CsRb3Cu2O4 (space group Amm2) was studied in r2SCAN+rVV10, where its largest spin moment on one atom equals 0.417 μB.